Q: What does LAK on r²SCAN geometries give for an O atom (bonded to 3 In at 2.08 to 2.14 Å) in amorphous In-Zn-O with In:Zn = 2:1 (pristine, quenched model 4) (remark: such values missed their lab check; a learned potential made the glass)?
A: The C_Q (e²qQ/h) of ¹⁷O is 4.96 MHz.